First-principles data

compound & system & method & remark & shortest B–H bond [Å] & longest B-H bond distance [Å] & B–B bond length [Å] & vertical distance above the highest heavy atom of the adsorbate-free surface [Å] \\
\hline
clean C54-TiSi₂(001) & B atom (bonded to 4 H and B) of intact adsorbed B2H6, adsorbate coverage of 0.64 per nm² & r2SCAN+rVV10 & the thin slab distorts; the surface is metastable, as it has a lower form; at best metastable, as a reacted form is lower & 1.19 & 1.32 & 1.74 & 4.0 \\